Compound; Symmetry; Functional; Result
La₂RuPt₃Si₄ (lanthanum ruthenium platinum silicide); #115; DFT (r2SCAN); principal component of the electric field gradient at the ruthenium site -3.77 ×10²¹ V/m²
La-Mg-Ni-Pt compound La₂Mg₄NiPt; #38; DFT (r2SCAN); "principal component of the electric field gradient at the platinum site 33.0 ×10²¹ V/m²; platinum electric field gradient (EFG) asymmetry parameter 0.61"
SrIrPtGa2; P4/nmm; DFT (r2SCAN); "principal component of the electric field gradient at the iridium site 25.3 ×10²¹ V/m²; iridium electric field gradient (EFG) asymmetry parameter 0.00"
Ba2RhIrZn6; R-3m; DFT (r2SCAN); "principal component of the electric field gradient at the iridium site 9.99 ×10²¹ V/m²; iridium electric field gradient (EFG) asymmetry parameter 0.00; size of the Ir NMR quadrupolar coupling CQ 197 MHz; highest Ir NQR frequency 98.5 MHz"
CaHgAl₂Br₈ (calcium mercury aluminum bromide); #148; r²SCAN+rVV10; "principal component of the electric field gradient at the mercury site 1.90 ×10²¹ V/m²; mercury electric field gradient (EFG) asymmetry parameter 0.00"
AuI₃ (gold iodide); #2; r²SCAN+rVV10; "principal component of the electric field gradient at the gold site -4.69 ×10²¹ V/m²; gold electric field gradient (EFG) asymmetry parameter 0.65; size of the Au NMR quadrupolar coupling CQ 62.1 MHz; highest Au NQR frequency 33.1 MHz"
Cu₂HgS₂SiTe₂; #5; DFT (r2SCAN); "principal component of the electric field gradient at the mercury site 13.1 ×10²¹ V/m²; mercury electric field gradient (EFG) asymmetry parameter 0.50"
Ag-Au-Ga compound Ag₄AuGa; #38; DFT (r2SCAN); "principal component of the electric field gradient at the gold site -4.42 ×10²¹ V/m²; gold electric field gradient (EFG) asymmetry parameter 0.16; size of the Au NMR quadrupolar coupling CQ 58.5 MHz; highest Au NQR frequency 29.4 MHz"
La₂O₂OsP₂Ru; #115; DFT (r2SCAN); "principal component of the electric field gradient at the osmium site 22.6 ×10²¹ V/m²; osmium electric field gradient (EFG) asymmetry parameter 0.00; size of the Os NMR quadrupolar coupling CQ 469 MHz; highest Os NQR frequency 234 MHz"
Y-Sc-Ir compound YScIr₄; #216; DFT (r2SCAN); "principal component of the electric field gradient at the iridium site -22.2 ×10²¹ V/m²; iridium electric field gradient (EFG) asymmetry parameter 0.00; size of the Ir NMR quadrupolar coupling CQ 438 MHz; highest Ir NQR frequency 219 MHz"
La₂IrPdSi₄ (lanthanum iridium palladium silicide); #38; DFT (r2SCAN); "principal component of the electric field gradient at the iridium site 3.40 ×10²¹ V/m²; iridium electric field gradient (EFG) asymmetry parameter 0.65; size of the Ir NMR quadrupolar coupling CQ 67.0 MHz; highest Ir NQR frequency 35.8 MHz"
Pd₁₄AuGe (palladium gold germanide); #38; DFT (r2SCAN); "principal component of the electric field gradient at the gold site 13.9 ×10²¹ V/m²; gold electric field gradient (EFG) asymmetry parameter 0.17; size of the Au NMR quadrupolar coupling CQ 184 MHz; highest Au NQR frequency 92.4 MHz"
Pt₂IrTe₆ (platinum iridium telluride); #162; r²SCAN+rVV10; "principal component of the electric field gradient at the platinum site 8.96 ×10²¹ V/m²; platinum electric field gradient (EFG) asymmetry parameter 0.00; principal component of the electric field gradient at the iridium site 9.68 ×10²¹ V/m²; iridium electric field gradient (EFG) asymmetry parameter 0.00; size of the Ir NMR quadrupolar coupling CQ 191 MHz; highest Ir NQR frequency 95.5 MHz"
Mg-Ir-Au compound Mg₂IrAu; #139; DFT (r2SCAN); "principal component of the electric field gradient at the iridium site 17.7 ×10²¹ V/m²; iridium electric field gradient (EFG) asymmetry parameter 0.00"
CdIr₂Se₄ (cadmium iridium selenide); #227; DFT (r2SCAN); "principal component of the electric field gradient at the iridium site -11.8 ×10²¹ V/m²; iridium electric field gradient (EFG) asymmetry parameter 0.00; size of the Ir NMR quadrupolar coupling CQ 233 MHz; highest Ir NQR frequency 117 MHz"
Ba-Ir-Ag compound Ba₅IrAg₂; #15; DFT (r2SCAN); "principal component of the electric field gradient at the iridium site 6.22 ×10²¹ V/m²; iridium electric field gradient (EFG) asymmetry parameter 0.35; size of the Ir NMR quadrupolar coupling CQ 123 MHz; highest Ir NQR frequency 62.6 MHz"
Sr-Pt-Cu compound Sr₂PtCu; #160; r²SCAN+rVV10; "principal component of the electric field gradient at the platinum site 19.5 ×10²¹ V/m²; platinum electric field gradient (EFG) asymmetry parameter 0.00"
Sc-Mg-Au-Zn compound ScMg₂Au₂Zn₂; #166; DFT (r2SCAN); "principal component of the electric field gradient at the gold site 23.5 ×10²¹ V/m²; gold electric field gradient (EFG) asymmetry parameter 0.00; size of the Au NMR quadrupolar coupling CQ 311 MHz; highest Au NQR frequency 155 MHz"
Sr3Ir2O7; P2/c; DFT (r2SCAN); "principal component of the electric field gradient at the iridium site 22.2 ×10²¹ V/m²; iridium electric field gradient (EFG) asymmetry parameter 0.27; size of the Ir NMR quadrupolar coupling CQ 438 MHz; highest Ir NQR frequency 222 MHz"
CaPdPtSi₂ (calcium palladium platinum silicide); #119; DFT (r2SCAN); "principal component of the electric field gradient at the platinum site -3.59 ×10²¹ V/m²; platinum electric field gradient (EFG) asymmetry parameter 0.00; principal component of the electric field gradient at the silicon site -0.61 ×10²¹ V/m²"
IrCuGe₄ (iridium copper germanide); #140; DFT (r2SCAN); "principal component of the electric field gradient at the iridium site -0.72 ×10²¹ V/m²; iridium electric field gradient (EFG) asymmetry parameter 0.00; size of the Ir NMR quadrupolar coupling CQ 14.2 MHz; highest Ir NQR frequency 7.11 MHz"
hexagonal PbPt; -; DFT (r2SCAN); "principal component of the electric field gradient at the platinum site -22.0 ×10²¹ V/m²; platinum electric field gradient (EFG) asymmetry parameter 0.00"
ordered Hg₀.₅Cd₀.₅Po; #160; r²SCAN+rVV10; "principal component of the electric field gradient at the mercury site -0.20 ×10²¹ V/m²; mercury electric field gradient (EFG) asymmetry parameter 0.00; size of the Hg NMR quadrupolar coupling CQ 1.89 MHz; highest Hg NQR frequency 0.944 MHz"
CdCe₂O₂Se₂; #137; DFT (r2SCAN); "principal component of the electric field gradient at the selenium site -14.5 ×10²¹ V/m²; selenium electric field gradient (EFG) asymmetry parameter 0.38"
LaNi2Au; Pmma; DFT (r2SCAN); "principal component of the electric field gradient at the gold site -24.7 ×10²¹ V/m²; gold electric field gradient (EFG) asymmetry parameter 0.22"
Ca-La-Pd-Au compound CaLaPdAu; #38; DFT (r2SCAN); "principal component of the electric field gradient at the gold site -9.72 ×10²¹ V/m²; gold electric field gradient (EFG) asymmetry parameter 0.03; size of the Au NMR quadrupolar coupling CQ 129 MHz; highest Au NQR frequency 64.3 MHz"
ordered Mg₀.₅Hg₀.₅Se; #122; r²SCAN+rVV10; "principal component of the electric field gradient at the mercury site 1.04 ×10²¹ V/m²; mercury electric field gradient (EFG) asymmetry parameter 0.00"
Ca-Y-Rh compound CaYRh; #107; r²SCAN+rVV10; principal component of the electric field gradient at the rhodium site 2.52 ×10²¹ V/m²
Pt-Cu-Au compound Pt₂Cu₅Au₂; #12; DFT (r2SCAN); "principal component of the electric field gradient at the platinum site -10.3 ×10²¹ V/m²; platinum electric field gradient (EFG) asymmetry parameter 0.17; principal component of the electric field gradient at the gold site 5.91 ×10²¹ V/m²; gold electric field gradient (EFG) asymmetry parameter 0.41; size of the Au NMR quadrupolar coupling CQ 78.1 MHz; highest Au NQR frequency 40.2 MHz"
La-Au-Bi compound LaAuBi; #166; r²SCAN+rVV10; "principal component of the electric field gradient at the lanthanum site -0.07 ×10²¹ V/m²; size of the La NMR quadrupolar coupling CQ 0.347 MHz; highest La NQR frequency 0.074 MHz; principal component of the electric field gradient at the gold site -2.15 ×10²¹ V/m²; gold electric field gradient (EFG) asymmetry parameter 0.00"
La2AlSi; Amm2; DFT (r2SCAN); "principal component of the electric field gradient at the aluminum site 1.31 ×10²¹ V/m²; aluminum electric field gradient (EFG) asymmetry parameter 0.49; size of the Al NMR quadrupolar coupling CQ 4.64 MHz; highest Al NQR frequency 1.34 MHz; principal component of the electric field gradient at the silicon site -1.13 ×10²¹ V/m²; silicon electric field gradient (EFG) asymmetry parameter 0.79"
Ir₂CuB (iridium copper boride); #63; DFT (r2SCAN); "principal component of the electric field gradient at the boron site -0.25 ×10²¹ V/m²; boron electric field gradient (EFG) asymmetry parameter 0.06; size of the B NMR quadrupolar coupling CQ 0.243 MHz; highest B NQR frequency 0.122 MHz"